Simulation summary

r²SCAN+rVV10 gives Sn2BiNbO6 [Pmm2, no. 25] (remark: doubtful) an electron effective mass m* of 0.71 mₑ.

DFT (LDA) predicts that a free-standing 2D crystal of CdCl2 (εyy = +3%, other strain components zero, y in-plane and ⊥ shortest lattice vector) has a theoretical direct gap Eg,dir of 3.784 eV.

PW91 predicts that BaBi3 [Pm-3m, no. 221] has an enthalpy of formation of -0.55 eV atom⁻¹.

DFT-PBEsol predicts that Sc5In2N7 [Immm, no. 71] ([100] axis strained uniaxially by -0.8%) has an a of 3.186 Å, a lattice parameter b of 4.542 Å, a c of 22.35 Å, a density of 5.674 g/cc, a mean nearest-neighbor separation of 2.225 Å and a smallest first-neighbour distance of scandium of 2.189 Å.

rev-vdW-DF2 predicts that PbSiN2 [P-6m2] has a DOS within ~0.2 eV of EF of 0.603 states/eV per atom and a ⟨vF⟩ of 4.383 10⁵ m/s.

DFT (r2SCAN) gives CdSn2O3 [C2/m, no. 12] ([010] axis strained uniaxially by -2.4%) a harmonic mean of the directional hole effective masses of 1.458 mₑ, a strain energy of 5.092 meV atom⁻¹ and a uniaxial stress (tension positive) of -3.869 GPa.

PET-OMat-S (machine-learned potential) gives HfTa5N6 [P-6m2, no. 187] an enthalpy of formation of -1.21 eV atom⁻¹.

DFT-PBE predicts that Cu3In2GaO6 [C2/m, no. 12] (remark: doubtful) has a harmonic mean of the directional hole effective masses of 2.878 mₑ.

PET-OMat-S (machine-learned potential) gives CdAc4HgGe2 [R-3m] an elastic stiffness constant C44 of 12.24 GPa, a Poisson's ratio (Voigt–Reuss–Hill average) of 0.366, a longitudinal sound speed in the polycrystalline material of 2.680 km s⁻¹, a polycrystalline shear wave velocity of 1.233 km s⁻¹ and a Debye characteristic temperature from elastic data of 131.0 K.

TPSS predicts that In2AlAsSb2 [F222, no. 22] ((001) in-plane biaxial strain of +1.5%) has a V/N of 25.1 A^3/atom.

PBE+D3(BJ) gives NbWMo2Se8 [Pmm2] (-1.5% biaxial strain in the (010) plane) a first-shell W bond distance (max.) of 2.529 Å and an out-of-plane strain ε⊥ for the (010) orientation of 0.621 %.

PET-OMat-S (machine-learned potential) gives CuNiSe2 [P3m1, no. 156] a B0 of 77 GPa.